1. Ag₂GePbSe₄ (I222, orthorhombic): r2SCAN+rVV10 net magnetic moment μ 0.00 μB per atom
2. H₂LiO₂P (C2/m, monoclinic): r2SCAN+rVV10 net magnetic moment μ 0.00 μB per atom
3. Mn₂Rh₃Sb (P3̄m1, trigonal): r2SCAN+rVV10 net magnetic moment μ 1.67 μB per atom
4. Cl₆LiTl₂V (P3̄m1, trigonal): r2SCAN+U+rVV10 net magnetic moment μ 0.00 μB per atom